Calculated properties

formula; space group; method; result
Cu1 Fe3 O6; No. 206; r²SCAN+U; "stabilisation energy of non-collinear magnetic order with respect to the lowest-energy collinear order 0.0 meV per magnetic atom; energy lowering due to spin noncollinearity with the structure frozen 0.9 meV per magnetic atom; noncoplanar stabilization energy relative to the most stable coplanar or collinear spin configuration 0.0 meV per magnetic atom; stabilization energy of the most stable spin configuration found, collinear or not, relative to the trial's own configuration 2.1 meV per magnetic atom; net magnetisation per magnetic atom with non-collinear spins allowed 0.00 Bohr magnetons; net magnetization after relaxing the spin orientations 0.00 T"
Al1 Ge1 Mn2; No. 139; DFT (LDA); "stabilisation energy of non-collinear magnetic order with respect to the lowest-energy collinear order 30.0 meV per magnetic atom; energy lowering due to spin noncollinearity with the structure frozen 30.6 meV per magnetic atom; noncoplanar stabilization energy relative to the most stable coplanar or collinear spin configuration 0.0 meV per magnetic atom; stabilization energy of the most stable spin configuration found, collinear or not, relative to the trial's own configuration 38.7 meV per magnetic atom; ∠(S_i, S_j) for the closest spins that are neither parallel nor antiparallel 72 °; net magnetisation per magnetic atom with non-collinear spins allowed 0.00 Bohr magnetons"
Bi2 In4 Mn3 Te8 Zn2; No. 25; r²SCAN+rVV10; "stabilisation energy of non-collinear magnetic order with respect to the lowest-energy collinear order 3.0 meV per magnetic atom; energy lowering due to spin noncollinearity with the structure frozen 3.1 meV per magnetic atom; noncoplanar stabilization energy relative to the most stable coplanar or collinear spin configuration 0.0 meV per magnetic atom; stabilization energy of the most stable spin configuration found, collinear or not, relative to the trial's own configuration 3.0 meV per magnetic atom; ∠(S_i, S_j) for the closest spins that are neither parallel nor antiparallel 107 °; net magnetisation per magnetic atom with non-collinear spins allowed 0.31 Bohr magnetons"
Al3 O24 Ru4 Sc1 Sr8; No. 221; r²SCAN+U; "stabilisation energy of non-collinear magnetic order with respect to the lowest-energy collinear order 2.6 meV per magnetic atom; energy lowering due to spin noncollinearity with the structure frozen 2.6 meV per magnetic atom; noncoplanar stabilization energy relative to the most stable coplanar or collinear spin configuration 0.8 meV per magnetic atom; stabilization energy of the most stable spin configuration found, collinear or not, relative to the trial's own configuration 4.4 meV per magnetic atom; ∠(S_i, S_j) for the closest spins that are neither parallel nor antiparallel 112 °; net magnetisation per magnetic atom with non-collinear spins allowed 0.11 Bohr magnetons"